Simulation summary

* monoclinic ZrO₂(1̄11) hydroxylated to 4.5 bridged OH groups/nm², Zr atom (in C3H9NOZr; bonded to N and O, and to 3 O of the surface) of the adsorbed product of the step (O)2Zr(NEtMe)2* + H2O → (O)2Zr(NEtMe)(OH)* + HNEtMe (earlier: Zr(NEtMe)4 binds at O-H and loses NEtMe as HNEtMe, then the grafted group loses NEtMe as HNEtMe to another O-H), coverage 0.75 per nm²: PBEsol ΔSCF on r2SCAN+rVV10 geometries (remark: its lab check passed, but had no case like this; the product may have lower forms; less sure for a transition metal in a compound) zirconium 3d5/2 core-electron binding energy shift (ΔCEBE) from the same level in the substrate -0.65 eV
* clean Si-Co-Si trilayer-terminated CoSi₂(111), Zr atom (bonded to 3 N and C, and to 3 Co of the surface) of intact adsorbed ZrCp(NMe2)3, coverage 0.91 per nm²: PBEsol ΔSCF on r2SCAN+rVV10 geometries (remark: not checked against measurements; partly dissociated, with a bond stretched by over 18%; less sure for a transition metal in a compound) core-level Zr 3d5/2 binding-energy shift (relative to Zr bonded to 3 N and 5 C in gaseous ZrCp(NMe2)3, after adding the adsorbate-free surface's work function) 0.37 eV